Within r2SCAN ΔSCF, a Zn atom (neighbours O at 1.88, 1.88 and 2.00 Å; nearest metal Ga at 3.11 Å; 2.64 Å from the defect) at interstitial H (charge +1; as a hydroxyl; nearest metals Zn at 2.6 Å, In at 2.6 Å, In at 2.7 Å, Ga at 3.4 Å and Ga at 3.4 Å) in amorphous InGaZnO4 (cooled at 270 K/ps) (remark: not checked against measurements; a learned potential made the glass; without the cell's charged background, about 0.2 eV higher per unit of positive charge) is found to have a core-level Zn 2p binding-energy shift (relative to its element's mean in the defect-free film) of 0.51 eV.